First-principles data

tetragonal BeAg2GeSe4 in I-4, No. 82
functional: DFT-PBEsol
bulk elastic modulus: 63 GPa

hexagonal CaMgAl in P-62m, No. 189
functional: TM
remark: doubtful: it includes the strain energy of another functional's geometry
enthalpy of formation: -0.13 eV atom⁻¹

monoclinic HfVSe2Te2 in P2/m, No. 10
functional: r²SCAN+D3(BJ)
lowest optical phonon frequency at Γ (imaginary shown as negative): 72.65 1/cm

tetragonal ScInOSe2 in P4/nmm, No. 129
functional: r²SCAN+D3(BJ)-ATM
enthalpy of formation: -1.87 eV atom⁻¹

ScSbO4 in Cmmm
functional: LAK
volume: 12.0 Å3/atom

tetragonal FrRb2TaO4 in I-42m, No. 121
functional: MS1
remark: doubtful
reciprocal of the direction-averaged inverse hole effective mass: 3.407 m₀

trigonal CsKNaAs in P-3m1, No. 164
functional: DFT-HSE06
calculated VBM–CBM gap: 0.74 eV

tetragonal LaRu2BGe2 in P4/mmm, No. 123
functional: DFT-PBEsol
remark: without LO-TO splitting
maximum zone-center phonon frequency (no LO-TO splitting): 551 1/cm